Simulation summary

With LDA+U, we obtain for Ba2SbVO6 [Pm, monoclinic] a calculated band gap of 0.00 eV.
Calculations on antimony-site tin in ilmenite-type KSbO3 (substituted fraction x = 1/8) with rSCAN yield a net spin moment of the cell of 1 μB and a largest spin moment on one atom of 0.123 μB.
Calculations on Cd5Hg2ZnSe8 [Cm, monoclinic] with LDA (remark: doubtful: it includes the strain energy of another functional's geometry) yield a formation energy of -0.45 eV per atom.
With GFN1-xTB (tight binding), we obtain for a neutral Si-on-Ge antisite (site 6 of 6) in Ge3Si [P3m1] (32-atom cell) a calculated widest gap near the Fermi level of 0.264 eV and a calculated gap between filled and empty levels of 0.264 eV.
Calculations on Al substituting for Cu in SnCuO2 [P4mm] (1 in 8) with PET-OMAD-S (machine-learned potential) (remark: doubtful: it includes the strain energy of another functional's geometry) yield a substitution energy of -3.93 eV.
With PET-OMat-S (machine-learned potential), we obtain for the fcc Ti(110) surface (d_slab = 7.2 Å) a surface energy of 1.77 J/m². Measurements on Ti (phase not stated) find a mean surface energy of 1.7 J/m² (high temperature, printed temperature unit doubtful).
With PBEsol, we obtain for Zn substituting for Cu in L10 NiCu [P4/mmm] (1 in 16) a substitution energy of -0.65 eV.
Calculations on KSbS2 [C2/c, monoclinic] with r2SCAN yield a volume of 29.9 Å³ per atom.